Computed values

- wurtzite Al0.75Sc0.25N with 8.33% La on the cation sublattice, (0001) film at 0% biaxial strain, one quasi-random Al32Sc12La4N48 cell, uniform polarization reversal through the layered hexagonal structure: r²SCAN+rVV10 (remark: not checked against measurements) switching barrier 343.7 meV per formula unit, energy of the reversed state relative to the start, with the dopants left in place 23.3 meV per formula unit, spontaneous polarization (half the charge switched along c) 110.6 μC/cm²
- polar orthorhombic (Pca21) HfO2, (111) film at -1% biaxial strain, uniform polarization reversal with oxygen crossing the cation planes, through Pbcm: r²SCAN+rVV10 (remark: not checked against measurements) switching barrier 162.6 meV per formula unit, spontaneous polarization (half the charge switched along c) 67.1 μC/cm², spontaneous polarization (normal to the film) 39.6 μC/cm²
- wurtzite GaN with 16.7% La on the cation sublattice, (0001) film at +2% biaxial strain, one quasi-random Ga40La8N48 cell, uniform polarization reversal through the layered hexagonal structure: r2SCAN (remark: not checked against measurements) switching barrier 385.9 meV per formula unit, energy of the reversed state relative to the start, with the dopants left in place 6.6 meV per formula unit, spontaneous polarization (half the charge switched along c) 112.0 μC/cm²
- wurtzite AlN with Sc on 16.7% of the cation sites, (0001) film at +2% biaxial strain, one quasi-random Al40Sc8N48 cell, lowest unconstrained path found for polarization reversal in 48 formula units: PBEsol (remark: not checked against measurements) switching barrier 64.0 meV per formula unit